Computed values

| Crystal | Space group | Case | Theory | Remark | Result |
|---|---|---|---|---|---|
| 4H-SiC | - | pair made of a substitutional titanium impurity at the silicon site and a substitutional fluorine impurity at the carbon site, 4H polytype, charge 0, spin 1/2, on the hexagonal site of Si and the quasi-cubic site of C, about Cs symmetry, nucleus: Si with 3 C at 1.86 to 1.93 Å, 2.88 Å from the atom with the most spin, mean of 2 alike | PBEsol on HSE06 geometries | the isotropic part lacks core polarization | ²⁹Si isotropic hyperfine coupling constant -83.6 MHz; b(²⁹Si) (A∥ = a + 2b) -12.5 MHz |
| bare WC(0001), ending in W | - | ordered monolayer of the phosphonic acid C8H19O3P (R-PO(OH)2 → RPO3H* + ½ H2, R = octyl), 2-molecule cell, 3.9 molecules/nm² | rev-vdW-DF2 | this kind of calculation missed its lab check | height of the monolayer's topmost atom above that of the uncoated surface, excluding hydrogen atoms 10.6 angstrom |
| zinc-blende GaAs | - | substitutional hafnium impurity at the gallium site, lowest-energy structure taken separately for each charge | DD-r²SCAN | - | transition level ε(1+/0) measured from the VBM 1.27 eV; dε(+1/0)/dP, referenced to the VBM -6 meV/GPa; shift per unit pressure of the (+1/0) trap depth measured from the conduction band edge, EC − ET 120 meV/GPa |
| gas-phase addition reaction of CrO2Cl2 with NH3 giving Cr(NH2O)(OH)Cl2 | - | - | ωB97M-V on a saddle from the learned potential OrbMol-v2 | not checked against measurements; DFT didn't confirm this saddle | Eel(TS) − Eel(separated reactants) for singlet step 2 of 2 48.1 kJ/mol |
| adsorbed Fe cluster of size n = 5 on Rh(111) | - | unreacted adsorbed state | r²SCAN+rVV10 | this method missed its lab check; the program warned about an electronic state; the slab's magnetism may be an artefact; its magnetic state differs between methods | E(heaped or upright) − E(flat-lying) 1.05 eV |
| gas-phase ligand exchange BBr3 + Al(N(CH3)2)3 → BBr2N(CH3)2 + Al(N(CH3)2)2Br | - | - | ωB97M-V//ωB97X-D3(BJ) | - | Eckart tunnelling factor κ at 100 °C for the highest TS 1; Eckart tunnelling factor κ at 200 °C for the highest TS 1; Eckart tunnelling factor κ at 300 °C for the highest TS 1; Eckart tunnelling factor κ at 400 °C for the highest TS 1 |
| W at the Σ19 (331)[1-10] symmetric tilt grain boundary in fcc Cu | - | one solute atom per 1.11 nm² | r²SCAN | not checked against measurements | segregation energy to the free surface, referenced to a substitutional solute in bulk Cu, most favourable site on either fracture surface (negative favours segregation) -0.17 eV |
| Ru | No. 194 | cleavage fracture on a (0001) plane decorated with Al_Ru substitutional defects, aluminum sheet concentration 15.79/nm², equivalent to 1 in each primitive planar cell, neutral supercell, split at an interlayer distance of 2.13 Å | PBEsol on rescaled r²SCAN geometries | not checked against measurements | energy per unit cross-sectional area to cleave into two relaxed surfaces 5.20 J m-2 |
| orthorhombic Hf0.5Zr0.5O2(100) film on an amorphous SiO2 substrate | - | Hf atom (bonded to 6 O at 1.96 to 2.82 Å and 1 H at 1.98 Å; bonded to the added H; 1.3 Å into the orthorhombic Hf0.5Zr0.5O2 from the interface) at an O vacancy with added H (charge +1; 0.4 Å into the orthorhombic Hf0.5Zr0.5O2 from the interface) in a stack | r²SCAN ΔSCF on HSE06 geometries | atoms' shifts narrowly missed their lab check; one small model of the interface; the alloy is an ordered stand-in; includes a wider rearrangement of the stack; the frozen core made Hf's shifts 21% too large in test molecules | Hf 4f BE shift vs. the same atom without the defect 0.06 eV |
| an N dangling bond (backed by two Si and one Ga) with added F near the interface of Si3N4 on the polar faces of GaN | - | 1.3 Å into the amorphous Si3N4 from interface 1, the Ga face, (0001), of GaN against Si3N4 | HSE | one site in one model; the site was built around H, so may be tight; a lower structure may be missing; the passivant also bonds to other atoms; not checked against measurements | Eb,F (positive if bound) w.r.t. interstitial F 4.7 Å into amorphous Si3N4 at EF = EV(GaN) -0.36 eV |
| gaseous GeHMe2 | - | name: hydridodimethylgermanium | G0W0@ωB97X-D3(BJ)//ωB97X-D3(BJ) | not checked against measurements | negative of the energy of occupied level 1 relative to vacuum, counted from the highest, degenerate levels grouped 7.9 eV; negative of the energy of occupied level 2 relative to vacuum, counted from the highest, degenerate levels grouped 10.8 eV; negative of the energy of occupied level 3 relative to vacuum, counted from the highest, degenerate levels grouped 11.0 eV; negative of the energy of occupied level 4 relative to vacuum, counted from the highest, degenerate levels grouped 11.2 eV; negative of the energy of occupied level 5 relative to vacuum, counted from the highest, degenerate levels grouped 11.5 eV; negative of the energy of occupied level 6 relative to vacuum, counted from the highest, degenerate levels grouped 14.1 eV |
| (101) surface of α-cristobalite SiO2 with 4.9 Q³ silanols/nm² | - | band of the antisymmetric deformation of CH3 bonded to O (2 modes per cell) at the reacting site after the step O-H* + Hf(MeCp)2Me(OMe) → O-Hf(MeCp)Me(OMe)* + MeCpH, 1.6 nm² supercell | rev-vdW-DF2 | not checked against measurements; the product may have lower forms | per-cell infrared absorption intensity for light polarized normal to the surface 1.0 km/mol |